GeSe glass, reaction Ge-Ge + CH3OH → Ge-OCH3 + H-Ge of one molecule with one Ge-Ge bond, at one 2.55 Å bond picked for a low transition state, with the attacked Ge bonded to 1 Se and 3 Ge, and the leaving Ge to 3 Se and 1 Ge at angles of 110°, 110° and 127° to the bond, in the product
functional: r2SCAN+rVV10
remark: a learned potential made the glass; other bonds change too
attacked germanium to leaving germanium distance: 3.37 angstrom
distance of the molecule's oxygen atom from the attacked germanium atom: 1.89 angstrom
r(O_mol···H_transferred): 2.37 angstrom
distance between the leaving Ge and the transferred H: 1.54 angstrom

TiO₂ (anatase, (101) surface, no adsorbates), ordered monolayer of the carboxylic acid C8H8O2 (R-COOH → RCOO* + H*, R = benzyl, H* on a surface anion)
functional: rev-vdW-DF2
remark: this kind of calculation missed its lab check
packing density with the lowest energy per molecule among 2.58, 3.45 and 5.17: 2.58 molecules/nm²

amorphous InGaO_x (In/Ga = 1/1), O atom (neighbours Ga at 1.84 Å (which has 4 O), In at 2.08 Å (5 O), In at 2.14 Å (5 O); 3.66 Å from the defect) at an O vacancy (charge +2; the missing O was bonded to 1 In and 2 Ga; nearest metals Ga at 1.7 Å, Ga at 1.8 Å, In at 2.1 Å, Ga at 2.9 Å and Ga at 3.2 Å)
functional: r2SCAN with a full core hole
remark: such values missed their lab check; a learned potential made the glass; includes a lasting rearrangement of the glass
O K-edge NEXAFS onset shift referenced to the same atom without the defect: 0.61 eV
O K-edge NEXAFS centroid shift referenced to the same atom without the defect: -0.22 eV

amorphous Ga-Zn oxide (Ga:Zn = 5:1), Ga atom (bonded to 4 O at 1.83 to 1.87 Å) (the highest in coupling of 3 such), defect-free, quenched sample 4
functional: LAK on r2SCAN geometries
remark: such values missed their lab check; a learned potential made the glass
⁷¹Ga quadrupolar coupling constant C_Q: 14.5 MHz

otherwise H-covered Si(110), reaction CH3* + H* → CH4(g) (recombinative desorption) at two top atoms that face each other across a trough (Si-CH3 and Ge-H), 1.25 nm² cell
functional: transition-state theory on HSE06-D3(BJ)//r2SCAN+rVV10 with a ωB97M-V cluster correction
remark: r2SCAN+rVV10 missed its lab check on barriers
common logarithm of the rate constant in s⁻¹ for passing over the barrier from the start of the reaction path at 400 °C: -9.6
common logarithm of the rate constant in s⁻¹ for passing over the barrier from the start of the reaction path at 600 °C: -4.4
common logarithm of the rate constant in s⁻¹ for passing over the barrier from the start of the reaction path at 800 °C: -1.1
common logarithm of the rate constant in s⁻¹ for passing over the barrier from the start of the reaction path at 1000 °C: 1.1

h-BN (P63/mmc), Al on B's site next to a vacancy of N, at the measured lattice, charge 0, spin 1/2, about C2 symmetry, nucleus: N with 3 B at 1.43 to 1.47 Å, 1.43 Å from the atom with the most spin, mean of 2 alike
functional: PBEsol on HSE06 geometries
¹⁴N Fermi contact hyperfine constant: 13.4 MHz
axial part b of the ¹⁴N hyperfine interaction (A∥ = a_iso + 2b): 2.12 MHz
C_Q(¹⁴N): -0.34 MHz
spin density integrated over the atom's Voronoi cell: 0.030 electrons

bare α-Al2O3(1-102), ordered monolayer of the sulfonic acid C18H38O3S (R-SO3H → RSO3* + H*, R = octadecyl, H* on a surface anion), 2.74 molecules per nm², 2 per cell
functional: optB88-vdW on rev-vdW-DF2 geometries
remark: not checked against measurements
energy change per molecule on reaction of the gas with the uncoated surface (negative if energy is released): -5.44 eV

a-HfO₂ (6.7 OH/nm²), band of the antisymmetric Hf-O stretch of OH bonded to two Hf (mixed with the bend of OH bonded to two Hf; symmetric Hf-O stretch of OH bonded to two Hf; 2 modes per cell) at the reacting site after the step O-H* + O-HfCl3* → (O)2HfCl2* + HCl (earlier: HfCl4 binds at O-H and loses Cl as HCl), simulation cell of 1.2 nm²
functional: rev-vdW-DF2
remark: not checked against measurements; one small patch, and a learned potential made the glass; the product may have lower forms; less sure, as it couples to atoms that were held
per-cell infrared absorption intensity for light polarized normal to the surface: 13 km/mol